First-principles data

Formula	Space group	Theory	Remark	Result
tetragonal Pt₅AgSi	No. 123	r2SCAN+SOC	not checked against measurements	G/A (ballistic) across (001) 0.544 ×10¹⁵ S/m²; G/A (ballistic) across (100) 0.692 ×10¹⁵ S/m²; G/A (ballistic) across (110) 0.684 ×10¹⁵ S/m²; G/A (ballistic) across (101) 0.688 ×10¹⁵ S/m²; G/A (ballistic) across (111) 0.668 ×10¹⁵ S/m²; ⟨G/A⟩ in the ballistic limit, averaged over all plane normals 0.659 ×10¹⁵ S/m²
cubic CuBe₂	No. 227	TASK	not checked against measurements	G/A (ballistic) across (001) 0.580 ×10¹⁵ S/m²; G/A (ballistic) across (110) 0.567 ×10¹⁵ S/m²; G/A (ballistic) across (111) 0.559 ×10¹⁵ S/m²; ⟨G/A⟩ in the ballistic limit, averaged over all plane normals 0.570 ×10¹⁵ S/m²